Simulation summary

Within r²SCAN+rVV10, Pt4BaCs in F-43m is found to have a magnetic moment per atom of 0.00 Bohr magnetons per atom.
Pd3B in Pnma was studied in DFT-r2SCAN, where its magnetic moment per atom equals 0.00 Bohr magnetons per atom.